First-principles data

Mg2ZrS3O [Cm, monoclinic] by DFT (r2SCAN) -> static dielectric constant 13.0
Ba2SrO3 [Cmcm], at 1.5 GPa by DFT (PBEsol) -> static dielectric constant 20.3
K2TeBr4 [I4/mmm, tetragonal] by DFT (LDA) -> static dielectric constant 7.5
La2Se3 (lanthanum sesquiselenide) [R-3c, rhombohedral] by DFT (r2SCAN) -> static dielectric constant 16.0
LiZrPtGa [F-43m, cubic] by DFT (PBEsol) -> static dielectric constant 24.9
CsKAuP [P2_1/m, monoclinic], P = 2 GPa by DFT (PBEsol) (remark: doubtful) -> static dielectric constant 12.5
Ag2CuVTe4 [P-42m, tetragonal] by DFT (PBEsol) (remark: doubtful) -> static dielectric constant 11.5
Be3ZnS2Se2 [R3m, rhombohedral], ε_biax = -4.5% in the (0001) plane, all other strains zero by DFT (r2SCAN) -> static dielectric constant 7.5